DFT results

## diffusion of the interstitial F in bulk CsCl-type RhAl
DFT (r2SCAN) results
remark: not checked against measurements
activation barrier for migration: 0.66 eV

## sinoite (disilicon dinitride oxide), Cu_i diffusion, path: the lowest for long-range travel along one line, charge 0
hybrid DFT (HSE06) results
remark: not checked against measurements
migration energy ΔEm: 0.28 eV
pressure derivative of the migration barrier, dE_m/dP: 1.1 Å^3

## NbN (niobium mononitride) (space group P-6m2), cadmium diffusing by the vacancy mechanism, substituting for Nb, as a complex with a vacant Nb site
PBEsol on r2SCAN geometries results
remark: not checked against measurements; activation energies built on it missed their lab check
in-plane migration barrier, (001) plane: 3.08 eV
upper bound on the migration barrier for three-dimensional diffusion: 3.63 eV
highest transition-state energy among the impurity hops, referenced to the ground-state impurity–vacancy complex: 1.36 eV

## θ-tantalum mononitride (space group P-6m2), He_i diffusion, path: the lowest for long-range travel along one line
DFT (r2SCAN) results
remark: a doubtful electronic state; not checked against measurements
migration energy ΔEm: 1.10 eV
pressure derivative of the migration barrier, dE_m/dP: 0.2 Å^3
strain derivative of the migration barrier for biaxial strain in the (001) plane (tensile positive): -45 meV/%
dE_m/dε (uniaxial stress ∥ [100], tensile ε > 0): -16 meV/%